LiC₂S₂ [C2/m]
functional: DFT-PBEsol
remark: doubtful
β angle of the conventional unit cell: 99.30 °

V₃TeSe₅ [Cm]
functional: r2SCAN+D3(BJ)
β angle of the conventional unit cell: 110.0 °

BiSbTe2Se2 [Cm]
functional: DFT-PBEsol
β angle of the conventional unit cell: 110.5 °

ScKS2O8 [C2/m]
functional: DFT-r2SCAN
remark: doubtful: two programs disagree under PBEsol
β angle of the conventional unit cell: 94.00 °